With crystal optics for second-harmonic generation (r2SCAN+rVV10's bands, shifted to HSE06's gap), we obtain for Zn2GeSe4 in #121 (wavelength: 1550) a Δn at 1550 nm of 0.056 and a shortest phase-matched second-harmonic wavelength of 916 nm.